First-principles data

L10 AuCu, ε = -2.4% along [001], all other strain components zero
functional: DFT-r2SCAN
remark: doubtful: the k-mesh, or the interpolation on it, may be too coarse
d_max from Cu to its first coordination shell: 2.808 Å

IrNi (Pmmn)
functional: DFT-r2SCAN
mass density: 16.69 g cm⁻³
⟨dNN⟩: 2.495 Å
lattice parameter a: 2.670 Å
unit-cell parameter b: 3.674 Å
lattice constant c: 5.089 Å
average of the 12 shortest interatomic distances from the Ni site: 2.597 Å